DFT results

With DFT (r2SCAN), we obtain for Co at the Σ5 (210)[001] symmetric tilt grain boundary in bcc Nb (one solute atom per 0.98 nm²) (remark: this method missed its lab check; the two sides sheared, so it depends on the coverage) a segregation energy at the preferred site with respect to the substitutional position in bulk Nb (negative = exothermic) of -0.62 eV.